Within PBE+U, Gd2ZnP3 (Pnma) is found to have a net magnetic moment μ of 0.00 μ_B/atom. Within HSE06@PBE, LaBiAl2O6 (lanthanum bismuth aluminum oxide) (No. 132) (+1.5% uniaxial deformation along [100]) is found to have a calculated lowest direct band-gap energy E_dir of 4.394 eV. MoWS4 (C2/m) was studied in GFN1-xTB (tight binding), where its harmonic mean of the directional hole effective masses equals 1.058 m_0. TaNbW2Mo2 (Amm2) (-2% uniaxial strain along [010]) was studied in DFT-PBEsol, where its lattice parameter a equals 3.192 Å, its cell parameter along the b axis equals 4.428 Å, its c lattice constant equals 13.58 Å, its D_calc equals 14.42 g/cm³, its mean nearest-neighbour distance equals 2.720 Å and its minimum first-shell coordination distance d_min of Ta equals 2.730 Å. Within r2SCAN+D3(BJ), a freestanding sheet of BiSbSeTe2 (both in-plane lattice constants changed by +1%) (remark: doubtful) is found to have an E_vac − E_CBM of 4.44 eV. HfNi2Si2 (hafnium nickel silicide) (No. 139) (under biaxial strain of +1.6% in the (001) plane) was studied in PBE+SOC, where its density of states N(E) averaged over approximately EF ± 0.2 eV equals 0.506 states/eV per atom. Within PET-OMat-S (machine-learned potential), HfNb5C5 (Cm) is found to have a formation energy per atom of -0.67 eV/atom. Cd6S2Se3Te (No. 156) was studied in DFT-r2SCAN, where its calculated band gap Eg equals 0.30 eV.